At the r²SCAN+rVV10 level, a neutral Ta vacancy (VTa) in Ta2Mn3Ge (P6_3/mmc) (36-atom cell) shows an average DOS within approximately ±0.4 eV of the Fermi level of 0.809 states/eV per atom, a spin polarization near EF of 8.29 %, a total magnetization of the cell of 26.84 μ_B and a maximum local spin moment of 2.101 μ_B. According to TM, Ta2Pd3 (I4/mmm) has an average DOS within approximately ±0.2 eV of the Fermi level of 0.671 states/eV per atom. At the r²SCAN level, a neutral Rb vacancy in RbSnBi (P63mc) (24-atom cell, from the pure elements) shows a ΔEf of 1.76 eV. At the r²SCAN level, Ca2Pd3AuAs4 (P-4m2) shows an average DOS within approximately ±0.4 eV of the Fermi level of 0.340 states/eV per atom. At the TM level, K2OsBr6 (C2/m) (remark: doubtful: it includes the strain energy of another functional's geometry) shows a formation energy of -1.06 eV/atom. At the r²SCAN+SOC level, a Ta-on-Hf substitution (Ta_{Hf}) (next to 6 N) in Hf2VCN2 (P3m1) (1 in 8) (remark: doubtful: the cells may differ in a second way, such as a distortion that only some of them made, so their differences needn't come from the stated change) shows an average DOS within approximately ±0.4 eV of the Fermi level of 0.358 states/eV per atom. According to PBEsol, an Y4ScCu5(101) slab (P4/mmm) (13.3 Å film) has a vacuum work function of 3.49 eV. According to OFR2, an Au-on-Ni substitution (AuNi) in CrPt2Ni (I-4m2) (1 in 8) has an average DOS within approximately ±0.4 eV of the Fermi level of 1.121 states/eV per atom, a total magnetization of the cell of 0.004 μ_B and a maximum local spin moment of 2.692 μ_B.